We ran PET-MAD-S 1.6+D3(BJ) (machine-learned potential) on In2Ga3Al3As8 (space group P3m1) (P3m1 order with 0% unlike pairs) and found that its volume is 24 Å³/atom.
When CaCuAsF (space group P4/nmm) (+1% uniaxial strain along [100]) is calculated with PET-OMat-S (machine-learned potential), the volume is 17 Å³/atom.
We ran EAM (force field) on NiCo₃Fe₁₂ (space group #221) and found that its volume is 12 Å³/atom.
When AlRh₄Ti₅ (space group #123) is calculated with r2SCAN+rVV10, the volume is 15 Å³/atom.